According to LDA, 1T-TiSe2 (P-3m1) has an electronic DOS in a window of about ±0.2 eV centered on the Fermi energy of 0.341 states/eV per atom and an average Fermi velocity of 4.464 10⁵ m/s.